Computed values

## intermetallic PtAg₂(10-11) [P-3m1], 9.2 Å film
DFT-LDA results
remark: doubtful: it includes the strain energy of another functional's geometry
surface energy: 1.96 J/m²

## scandium titanium nitride (ScTiN) [Pnma], (100)-oriented surface, 8.0 Å film
DFT (PBEsol) results
remark: doubtful: the cells may differ in a second way, such as a distortion that only some of them made, so their differences needn't come from the stated change
surface energy: 1.92 J/m²

## intermetallic Ti₃Ir(010) [Immm], 6.6 Å film
HSE03 results
remark: doubtful: it includes the strain energy of another functional's geometry
surface energy: 2.30 J/m²

## calcium lanthanum nickel germanide (CaLaNi₄Ge₂) [P-6m2], (11-20)-oriented surface, 10.2 Å film
DFT-LDA results
remark: doubtful: it includes the strain energy of another functional's geometry
surface energy: 1.61 J/m²

## Ir4Al [I4/m], (110) surface, 8.5 Å film
r2SCAN+SOC results
surface energy: 3.04 J/m²

## Au4GaSnSb2 [I4/mmm], (100) surface, 11.2 Å film
HISS results
remark: doubtful: it includes the strain energy of another functional's geometry
surface energy: 0.36 J/m²

## Mg3BN3 [P4/mmm], (110) surface, 10.9 Å film
PET-OMat-S (machine-learned potential) results
surface energy: 0.67 J/m²

## calcium lanthanum silicide (CaLaSi₂) [Cmcm], (001)-oriented surface, 6.6 Å film
MACE-MPA-0 (machine-learned potential) results
surface energy: 0.92 J/m²

## intermetallic PdNi₂Sn₄(001) [C2/m], 5.1 Å film
DFT (PBEsol) results
surface energy: 1.07 J/m²

## chalcopyrite-ordered In₀.₅Ga₀.₅As(110), 10.4 Å film
DFT (PBEsol) results
surface energy: 0.62 J/m²

## intermetallic VSn₂(0001) [P6₂22], 4.9 Å film
MACE-MPA-0 (machine-learned potential) results
surface energy: 0.65 J/m²

## Ta₃TiC₃Si(010) [Cm], 7.6 Å film
PET-OMat-S (machine-learned potential) results
surface energy: 2.75 J/m²

## zirconium diphosphate (ZrP₂O₇) [Pnnm], (001)-oriented surface, 5.4 Å film
DFT-LDA results
remark: doubtful: it includes the strain energy of another functional's geometry
surface energy: 1.08 J/m²

## cobalt aluminum silicide (Co₂AlSi) [Fm-3m], (110)-oriented surface, 7.9 Å film
hybrid DFT (HSE06) results
remark: doubtful: it includes the strain energy of another functional's geometry
surface energy: 2.11 J/m²

## ErCrO4 [I41/a], (001) surface, 5.6 Å film
hybrid DFT (HSE06) results
remark: doubtful: it includes the strain energy of another functional's geometry
surface energy: 0.53 J/m²

## intermetallic Fe₂Pt₂Pd₅(010) [C2/m], 7.6 Å film
HISS results
remark: doubtful: it includes the strain energy of another functional's geometry
surface energy: 1.55 J/m²